Simulation summary

| formula | case | functional | remark | result |
|---|---|---|---|---|
| gaseous Si(NHSiMe3) | name: (trimethylsilylamido)silicon | PBE0-D3(BJ)//ωB97X-D3(BJ) | not checked against measurements; a ground state's spin is unsure | EA_ad 0.39 eV; first VDE of the corresponding monoanion 0.57 eV |
| intermediate in the aqueous cleavage of the Si-C bond of Si(OH)3-CH2OH (a cluster model of a low-k film, as made or after a plasma) by acid hydrolysis with H3O⁺ | 3 further explicit waters, etchant at 1 mol/L, dissociative path; at this point: with the bond broken and nothing in its place | ωB97M-V/SMD//B3LYP-D4 | - | intrinsic atomic orbital (IAO) charge on the Si center 2.00 e; IAO charge on the leaving C -0.21 e |
| appearance of I⁺ from gaseous PtI4 under electron impact (co-products: PtI3 + 2 e⁻) | - | CCSD(T)//ωB97X-D3(BJ) | not checked against measurements; includes a large, rough spin-orbit shift | 0 K thermochemical limit for the reaction 11.20 eV |
| a free-standing (011) film of 8 cation layers cut from polar orthorhombic (Pca21) HfO2 | polar axis c, with 1 × (Cl⁻ added on the positive face and H⁺ added on the negative face) per 37 Å² cell | r2SCAN+rVV10 | not checked against measurements | (d_1,2 − d_bulk)/d_bulk for cation planes numbered from the +P face -21.5 %; (d_2,3 − d_bulk)/d_bulk for cation planes numbered from the +P face 10.4 %; (d_3,4 − d_bulk)/d_bulk for cation planes numbered from the +P face -3.1 %; (d_4,5 − d_bulk)/d_bulk for cation planes numbered from the +P face 2.4 %; (d_5,6 − d_bulk)/d_bulk for cation planes numbered from the +P face -2.2 %; (d_6,7 − d_bulk)/d_bulk for cation planes numbered from the +P face 4.7 % |
| appearance of Cl⁺ from gaseous BCl(OH)2 under electron impact (co-products: B(OH)2 + 2 e⁻) | - | ωB97M-V//ωB97X-D3(BJ) | not checked against measurements | 0 K thermochemical limit for the reaction 18.28 eV |
| reaction Ru(Me-amd)2(CO)2* → Ru(Me-amd)2(CO)* + CO* on Al-terminated RuAl(100) | Me-amd: N,N'-dimethylacetamidinate | rev-vdW-DF2 | this method missed its lab check; DFT didn't follow the whole path | activation energy (Ea) relative to the adsorbed reactant state 0.93 eV; transition-state level on the energy profile, with the gas-phase reactant as zero -1.26 eV |
| gas-phase reaction GaH3(thf) → GaH3 + THF | thf: tetrahydrofuran | ωB97M(2)//PBE0-D3(BJ) | this method missed its lab check | DH_298 (bond dissociation enthalpy) 71.9 kJ/mol |
| am-InGaZnO4 with a surface OH concentration of 6.9 per nm² | I atom (bonded to Si; accepting an H bond from O) of intact adsorbed SiH2I2, adsorbate coverage of 0.86 per nm² | HSE06 ΔSCF on r2SCAN+rVV10 geometries | its lab check passed, but had no case like this; one small patch, and a learned potential made the glass; the surface is metastable, as it has a lower form; at best metastable, as a reacted form is lower | I 3d5/2 XPS peak position on a binding-energy scale zeroed at the adsorbate-free surface's vacuum level and calibrated with one measured line 625.47 eV |
| reaction MoO(EtCp)* → MoO* + (EtCp)* on Mo(110) | - | harmonic transition-state theory on rev-vdW-DF2 | this method missed its lab check on barriers; the saddle has no imaginary mode on a rigid slab | 200 °C forward rate constant, log10(k/s⁻¹) 3.8; 300 °C forward rate constant, log10(k/s⁻¹) 5.3; 400 °C forward rate constant, log10(k/s⁻¹) 6.3; lg(k_rev/s⁻¹) at 300 °C, site-normalised, unit coverages 8.9 |
| amorphous 10:1:1 indium-gallium-zinc oxide | O atom (bonded to 2 In and 1 Ga; 2.96 Å from the defect) at interstitial H (charge -1; as H on metal; nearest metals In at 1.8 Å, In at 1.8 Å, In at 3.2 Å, In at 3.3 Å and In at 3.5 Å) | LAK on r2SCAN geometries | such values missed their lab check; a learned potential made the glass; usually not the lowest form at this charge; includes a lasting rearrangement of the glass | nuclear quadrupole coupling constant C_Q of ¹⁷O 3.87 MHz |
| the reaction WOI* → WI* + O* on W(110) | - | harmonic transition-state theory on RPBE//rev-vdW-DF2 | a pose with a barely broken bond is lower; a lower minimum than the products' lies just after the saddle | lg(k_rev/s⁻¹) at 300 °C, site-normalised, unit coverages 3.9 |
| gaseous GeMeBr2 | name: dibromo(methyl)germanium | CCSD(T)//ωB97X-D3(BJ) | not checked against measurements | IE_v 8.47 eV; adiabatic ionisation energy 7.46 eV; vertical electron affinity 2.19 eV; EA_ad 3.03 eV; first VDE of the corresponding monoanion 3.63 eV |